DFT results

## LaPdCu2 [R3m]
HSE results
computed bandgap: 0.00 eV

## La2Rh3Ge [R-3m], -1.5% biaxial strain in the (0001) plane
GGA-PBEsol results
computed bandgap: 0.00 eV